[r2SCAN meta-GGA] Li4BeF6 (P-1): B_0 = 36 GPa
[r2SCAN meta-GGA] La5Si3 (P63/mcm): ΔE_f = -0.65 eV atom⁻¹
[r2SCAN meta-GGA] orthorhombic AgTe5 (No. 63), (001)-oriented surface: E_surf = 0.12 J/m^2
[r2SCAN meta-GGA] orthorhombic FeSiB (No. 58): cell volume per atom = 10.8 Å^3/atom
[r2SCAN+rVV10] monoclinic GeI2Cl2 (No. 15), (112)-oriented surface: E_surf = 0.10 J/m^2
[r2SCAN meta-GGA] ErCoSi (Pnma): B_0 = 108 GPa
[r2SCAN meta-GGA] tetragonal BeZnGe2As4 (No. 82): cell volume per atom = 21.2 Å^3/atom
[r2SCAN meta-GGA] K3HP2O6F2 (Cc): magnetization M = 0.00 μ_B/atom